Calculated properties

CCSD(T)//ωB97X-D3(BJ) gives the gas-phase reaction BCl₃(pyridine) + e⁻ → BCl₃⁻ + pyridine⁺ + e⁻ (py: pyridine) (remark: not checked against measurements) a thermochemical reaction threshold ΔE(0 K) of 9.86 eV.
rev-vdW-DF2 gives HCO on Mo(110) with 2.9 preadsorbed (CH₃)₃CN per nm² (surface cell area 1.75 nm²) (remark: this method missed its lab check on clean surfaces; the clean surface's cell may differ in width) a coverage-induced change in adsorption energy from the clean surface (positive if weaker) of 0.36 eV.